Calculated properties

amorphous multicomponent oxide with In, Ga and Zn cations in a mole ratio of 2:3:1, O atom (neighbours Ga at 1.87 Å (which has 4 O), In at 2.09 Å (4 O), In at 2.15 Å (5 O); 2.56 Å from the defect) at an O vacancy with one H 3.0 Å away (charge 0; as H on metal; the missing O was bonded to 2 In, 1 Ga and 1 Zn; the metals nearest to the vacant site are In at 1.9 Å, In at 2.0 Å, In at 2.6 Å, In at 2.9 Å and In at 3.4 Å)
functional: r²SCAN
remark: not checked against measurements; a learned potential made the glass; the structure isn't a minimum in HSE06; this form is never the stable one in HSE06
A_iso(¹⁷O): -62.8 MHz
oxygen-17 principal hyperfine parameter A of smallest magnitude: -48.6 MHz
¹⁷O hyperfine principal value (intermediate in magnitude): -48.8 MHz
¹⁷O hyperfine principal value (largest in magnitude): -91.0 MHz